{"formula": "amorphous InGaZnO4 with a low mass density of 5.24 g cm⁻³", "case": "In atom (bonded to 5 O; 3.67 Å from the defect) at interstitial H (charge +1; as a hydroxyl; nearest metals Zn at 2.4 Å, In at 2.5 Å, In at 2.7 Å, In at 2.7 Å and Zn at 3.6 Å)", "xc": "DFT (r2SCAN)", "remark": "such values missed their lab check, which had only other elements; a learned potential made the glass", "quadrupole coupling C_Q of ¹¹⁵In [MHz]": 307, "field-gradient asymmetry η": 0.60}